Simulation summary

Compound & System & Method & Remark & Molecular adsorption energy (negative if bound) [eV] \\
\hline
amorphous HfO$_2$ surface with an OH density of 6.7 nm⁻² & bis(cyclopentadienyl)dimethylhafnium adsorbed on a full inhibitor layer of trimethoxy(propyl)silane (bound by Si(nPr)(OMe)3 + H* → SiC5H13O2* + CH4O; 2.5 per nm²), surface cell area 1.19 nm² & HSE06-D3(BJ)//r2SCAN+rVV10 & not checked against measurements; one patch of a glass that a learned potential made & -0.73 \\
methylated amorphous SiO$_2$ with 2.8 Si-CH$_3$/nm² and 1.4 OH/nm² (model of SiOCH) & (tert-butylimido)tris(dimethylamido)tantalum adsorbed on a full inhibitor layer of (dimethylamino)trimethylsilane (bound by SiMe3(NMe2) + H* → SiC3H9* + C2H7N; 0.7 per nm²), surface cell area 1.45 nm² & optB88-vdW//r2SCAN+rVV10 & not checked against measurements; one patch of a glass that a learned potential made; the slab may have a lower form & -1.29 \\
Cu(111) (clean surface) & tetraisopropoxohafnium adsorbed, surface cell area 1.48 nm² & r2SCAN+rVV10 & - & -1.99 \\
hydroxylated m-ZrO$_2$(-111) with 4.5 bridging OH/nm² & tetrakis(dimethylamido)hafnium adsorbed on a full inhibitor layer of (dimethylamino)trimethylsilane (bound by SiMe3(NMe2) + H* → SiC3H9* + C2H7N; 3.0 per nm²), surface cell area 1.33 nm² & optB88-vdW//r2SCAN+rVV10 & not checked against measurements & -0.92 \\
clean TiN(100) & MoO2Cl2 adsorbed on a full inhibitor layer of benzenethiol (bound by PhSH → C6H5S* + ½ H2; 2.8 per nm²), surface cell area 1.78 nm² & optB88-vdW//r2SCAN+rVV10 & not checked against measurements & -1.36 \\
Mo(110) (clean surface) & MoOF4 adsorbed on a full inhibitor layer of butanethiol (bound by BuSH → C4H9S* + ½ H2; 5.9 per nm²), surface cell area 1.54 nm² & rev-vdW-DF2//r2SCAN+rVV10 & not checked against measurements; it binds more strongly between the inhibitors; the adsorbed precursor is ionized, so this holds only at about one per cell & -1.04 \\
bare W(110) & WCl5 adsorbed on a full inhibitor layer of acetic acid (bound by AcOH → C2H3O2* + ½ H2; 7.4 per nm²), less one molecule per cell,, 1.48 nm² cell & optB88-vdW//r2SCAN+rVV10 & not checked against measurements; the adsorbed precursor is ionized, so this holds only at about one per cell & -1.44 \\
pristine C54-TiSi$_2$(001) & butylphosphonic acid adsorbed, surface cell area 1.57 nm² & optB88-vdW//r2SCAN+rVV10 & not checked against measurements; the slab has a lower form & -2.42 \\
amorphous Al$_2$O$_3$ surface with an OH density of 7.2 nm⁻² & MoOF4 adsorbed on a full inhibitor layer of (dimethylamino)trimethylsilane (bound by SiMe3(NMe2) + H* → SiC3H9* + C2H7N; 2.7 per nm²), less one molecule per cell,, surface cell area 1.11 nm² & r2SCAN+rVV10 & not checked against measurements; one patch of a glass that a learned potential made; the slab has a lower form & -1.48 \\
non-crystalline Si$_3$N$_4$ with 4.3 surface NH$_2$ and 4.3 surface NH per square nanometer & tricarbonyl(cycloheptatriene)molybdenum adsorbed on a full inhibitor layer of acetylacetone (enol) (bound by Hacac + NH2* → C5H7O2* + NH3; 3.4 per nm²), surface cell area 1.16 nm² & r2SCAN+rVV10 & not checked against measurements; one patch of a glass that a learned potential made; the slab has a lower form & -0.65 \\
Cu2O(100) with 5.6 bridging OH per nm² (a model of copper's native oxide) & HfCl4 adsorbed on a full inhibitor layer of aniline (bound by aniline + OH* → C6H6N* + H2O; 4.2 per nm²), less one molecule per cell,, 1.43 nm² cell & rev-vdW-DF2//r2SCAN+rVV10 & not checked against measurements & -0.96 \\
bare Si$_{0.5}$Ge$_{0.5}$(100) in the p(2×2) buckled-dimer reconstruction & Ge2H6 adsorbed, surface cell area 1.22 nm² & rev-vdW-DF2//r2SCAN+rVV10 & not checked against measurements; one random arrangement of the alloy & -0.59 \\